At the TASK level, N substituting for Si near the interface between HfO2 and Si(001) (interface 1 (HfO2 on the upper Si(001) face), 1.8 Å into the Si) (remark: one site in one model; one charge is only metastable; includes a wider rearrangement of the stack; the same calculation in HSE06 missed its lab check) shows a (+1/0) charge transition level above the Si VBM of -0.04 eV, a (+1/-1) charge transition level above the Si VBM of -0.75 eV, a (0/-1) charge transition level above the Si VBM of -1.46 eV and a (-1/-3) charge transition level above the Si VBM of 1.57 eV.
At the HSE06//r2SCAN+rVV10 level, α-quartz SiO2(10-10) with 7.6 vicinal silanols per nm², after adsorbing 0.8 HCl per nm² (periodic surface cell, 1.31 nm² in area) shows an E_vac(modified) − E_vac(unmodified), each relative to the potential deep in the slab of 0.15 eV.
At the level of a mean-field microkinetic model on r2SCAN+rVV10//rev-vdW-DF2 (worse than guessing on published processes), thermal ALD of MoSi2 on Mo/Si-terminated tetragonal MoSi2(110) from Mo(C6H6)2, then SiH4 (doses: 10 Pa for 2 s then 100 Pa for 10 s, with 5 s purges) (remark: this model missed its lab check; the model has no sink for the precursor's carbon, so any that stays limits growth; no growth of MoSi2; that may be false, as this functional puts deposition too far uphill) shows a net Mo atom uptake per ALD cycle at 100 °C of 0.00 atoms/nm² and a net Si atom uptake per ALD cycle at 100 °C of 0.00 atoms/nm².
At the r2SCAN on r2SCAN+rVV10 geometries level, a Si atom (bonded to 3 H and Si, and to O of the surface) of intact adsorbed Si2H6 on clean monoclinic HfO2(-111) slab (adsorbed at an areal density of 0.76/nm²) (remark: at best metastable, as a reacted form is lower) shows an atoms-in-molecules (AIM) charge on Si in the ground state of 2.48 e, a q_Bader(Si) with the core hole (hole charge included) of 1.39 e and a screening electrons gained by the adsorbate with the core hole (Bader count, which overstates charge transfer) of 0.37.
At the HSE06-D3(BJ)//r2SCAN+rVV10 level, the etch step (*N)2SiF2 + HF(g) + HF(g) → (*N)SiF3 + *NH + HF(g) (HF breaking the Si-N back bond, with a second HF as the proton's relay; once the site has reacted with 1 HF; the site also has a dative bond to *NH) on amorphous Si3N4 with 4.3 NH2 and 4.3 NH per nm² (at the Si that starts bonded to F at 1.64, F at 1.68, N at 1.86, N at 1.96 and N at 1.96 Å, whose 1.86 Å bond breaks, 1.16 nm² cell) (remark: one patch of a glass that a learned potential made; one site of one small amorphous model; the surface is metastable, as it has a lower form) shows a calculated E_gap (thin slab, incl. surface states, before reaction) of 4.63 eV, a highest occupied level of the slab relative to the vacuum level before reaction of -5.87 eV and a pre-reaction lowest unoccupied energy level of the slab with respect to vacuum of -1.24 eV.
At the HSE06-D3(BJ)//r2SCAN+rVV10 level, the reaction O-H* + AlMe3 → O-AlMe2* + CH4 (first ligand exchange) on hydroxylated (0001) surface of hexagonal La2O3 with 10.0 OH groups per nm² (slab model with a 1.20 nm² lateral cell) (remark: r2SCAN+rVV10 missed its lab check on barriers) shows a transition-state energy relative to the adsorbed state of 0.74 eV and a transition state energy with respect to the isolated reactants of -1.73 eV.
At the PBEsol on HSE06 geometries level, Mn_{Ge} in diamond-cubic Ge (at the measured lattice, charge -1, spin 2, about Cs symmetry, nucleus: Ge with 4 Ge at 2.43 to 2.46 Å, 4.01 Å from the atom with the most spin, mean of 2 alike) (remark: the isotropic part lacks core polarization) shows an isotropic hyperfine coupling A_iso of the ⁷³Ge nucleus of -5.68 MHz and a b(⁷³Ge) (hyperfine tensor with A∥ = a + 2b) of -0.15 MHz.
According to r2SCAN, one Br atom captured by the N monovacancy in tetragonal TiAlN2 (I41/amd) (Br environment Al_3Ti_3N_10) has a Br Bader charge of -0.96 e and a Bader atomic volume of bromine of 17.3 Å3.
According to rev-vdW-DF2, the reaction Al(CH3)2Cl* → Al(CH3)Cl* + CH3* on Al/Ni-terminated NiAl(110) precovered with 3.0 Me-amd per nm² (1.64 nm² cell, Me-amd: N,N'-dimethylacetamidinate) (remark: this method missed its lab check on clean surfaces' barriers; any barrier to entering the layer is left out) has a TS energy vs. gas-phase reactant of 0.30 eV.
At the r2SCAN level, Ir_{Si} in orthorhombic ZrSi2 (Cmcm) (lowest-energy inequivalent site, rich limits bounded by the elemental phases or spontaneous vacancy formation, competing compounds not considered) (remark: not checked against measurements) shows a heat of solution of bulk iridium at the Zr-rich limit of -1.07 eV and a heat of solution of bulk iridium at the Si-rich limit of -0.27 eV.
At the RPBE level, diffusion of nitrogen along the Σ3 (112)[1-10] symmetrical tilt grain boundary in body-centered cubic tantalum (remark: the same calculation in r2SCAN missed its lab check) shows a solute segregation energy from the preferred site in bulk tantalum (negative for binding) of -0.38 eV.
According to PBE0-D3(BJ)//ωB97X-D3(BJ), gaseous Ir(SiH2Cl)Cl4 (remark: the singlet is spin-contaminated, so the true gap may be twice this; a species has a lower, rearranged form; strong spin-orbit coupling is left out) has an ES − ET of 19.2 kJ mol⁻¹.
At the r2SCAN on HSE06 geometries level, N_{O}-Zn_{In} in c-In2O3 (charge +3, spin 1/2, on the In site with 6 O at a mean 2.19 Å, about C1 symmetry, nucleus: O with 1 N at 1.33 Å and 2 In at 2.29 to 2.31 Å, 1.33 Å from the atom with the most spin, mean of 2 alike) shows an e²qQ/h for ¹⁷O of -11.4 MHz and a Voronoi atomic spin population ρ of 0.154 electrons.
According to DD-RSH-CAM, Ir_{Be} in bromellite (BeO) has a free-to-bound emission linewidth at 300 K (electron capture in charge state +1) of 1.04 eV.
At the r2SCAN+rVV10 level, the reaction I* + H* → HI(g) (recombinative desorption) at neighbouring atoms of two dimers in one row (Ge-I and Sn-H) on otherwise H-covered Ge(001)-2×1 (2.56 nm² cell) (remark: not checked against measurements) shows a reaction energy with products at infinite separation of 2.26 eV.
According to LAK on r2SCAN geometries, a Ga atom (bonded to 4 O at 1.78 to 1.87 Å) in amorphous In-Ga-Zn-O (In:Ga:Zn = 3:2:1) (pristine, quenched model 8) (remark: such values missed their lab check; a learned potential made the glass) has a ⁷¹Ga NMR quadrupolar coupling parameter C_Q of -15.2 MHz.